| formula | symmetry | system | method | remark | result |
|---|---|---|---|---|---|
| beta-N₄Si₃ | No. 176 | P on the Si site (PSi), total magnetization (μB): 1 for q = -2, 0 for q = -3 | HISS | it has rearranged away from the named sites; one charge is never the lowest (negative U); such barriers missed their lab check, and real ones can be far lower | electron capture barrier E_b (classical, CCD, initial charge state q = -2) 0.00 eV; electron capture barrier from Marcus theory (initial charge state -2) 0.00 eV |
| CaLiSi₂ | No. 62 | geometry optimized at the r²SCAN level, axis convention b < a < c | DFT-r2SCAN | - | ρ₀λ product along a (constant mean free path approximation) 37.1 ×10⁻¹⁶ Ω m²; ρ₀λ product along b (constant mean free path approximation) 16.1 ×10⁻¹⁶ Ω m²; ρ₀λ product along c (constant mean free path approximation) 46.7 ×10⁻¹⁶ Ω m²; ρλ (constant λ, from direction-averaged σ) 27.1 ×10⁻¹⁶ Ω m² |
| the aqueous cleavage of the Si-N bond of SiF3-NHSiH3 (a cluster model of silicon nitride) by water (helped by acetic acid) | - | 3 further explicit waters, etchant at 1 mol/L, associative path | ωB97M-V/C-PCM//B3LYP-D4 | this method missed its lab check; no saddle was found, so a constrained structure stands in for it | ΔG‡(TS1) vs. separated reactants (Si–O formation, 25 °C) 32.3 kJ/mol; ΔG_TS4 relative to the sum of the isolated reactants (Si-N scission, T = 25 °C) 1.9 kJ/mol |
| amorphous 5:1:6 indium-gallium-zinc oxide | - | O atom (bonded to 1 In and 3 Zn; 3.04 Å from the defect) at an O vacancy (charge +2; the missing O was bonded to 2 In and 2 Zn; nearest metals Zn at 2.0 Å, Zn at 2.4 Å, In at 2.4 Å, In at 2.7 Å and Zn at 3.0 Å) | DFT-r2SCAN | not checked against measurements; a learned potential made the glass; without the cell's charged background, about 0.2 eV higher per unit of positive charge; with the core hole its sign may differ | ΔE_B(O 1s, initial state) with respect to the pristine-film O average 0.23 eV; initial-state O 1s core-level binding energy shift relative to the same atom in the defect-free structure -0.19 eV |
| wurtzite GaN with In on 33.3% of the cation sites | - | (0001) film at -1% biaxial strain, one quasi-random Ga32In16N48 cell, single domain | r²SCAN+rVV10 | - | clamped-ion contribution to the piezoelectric constant e33 -0.88 C/m²; e33, ionic part 1.73 C/m²; clamped-ion elastic constant C33 420 GPa |
| HF(ads) on Ti₅Si₃(0001) with Si/Ti termination | - | - | r²SCAN+rVV10//rev-vdW-DF2 | the same calculation in rev-vdW-DF2 missed its lab check; run without spin, with rev-vdW-DF2's change with spin added; the program warned about an electronic state | binding energy to the surface (negative if bound) -0.64 eV |
| Si(001)-2×1 surface without adsorbates | - | band of the wag of SiH2 bonded to Si (mixed with the wag of H bonded to two Si; one mode per cell) at the reacting site after the step Si2H6(g) → Si2H5* + H* (at the two atoms of one dimer (bare Si and bare Si)), cell area 2.4 nm² | r²SCAN+rVV10 | not checked against measurements; this method's intensities are noisy on Si and Ge, and weak ones by twofold or more; the product may have lower forms | IR intensity per cell with the field normal to the surface 22 km/mol |
| wet-etch step in which aqueous HF cleaves the Si-Si bond of the SiH₂(OH)-Si(SiH₃)₂GeH₃ cluster representing SiGe | - | 3 additional explicit water molecules, 1 M etchant, associative mechanism | LC-ωPBE-D3(BJ)/SMD//B3LYP-D4 | this method missed its lab check; the change with temperature is unreliable | lg(k/s⁻¹) per bond from Eyring theory at 80 °C and c(etchant) = 1 mol/L -0.2 |